Calculated properties

K2Ge2CS in P3m1, (11-20) surface, 5.2 Å film by PET-OMat-S (machine-learned potential) → surface energy γ -0.17 J/m2
NaTl-type LiCd, (111)-oriented surface, slab thickness = 7.6 Å by PET-OMat-S (machine-learned potential) → surface energy γ 0.89 J/m2
Al1 Ga1 N2 in R-3m, #166, (10-10)-oriented surface, slab thickness = 5.1 Å by DFT-PBE → surface energy γ 1.96 J/m2
Au1 Na1 Pb1 in Fmmm, #69, (110)-oriented surface, slab thickness = 9.8 Å by PET-OMAD-S (machine-learned potential) → surface energy γ 0.49 J/m2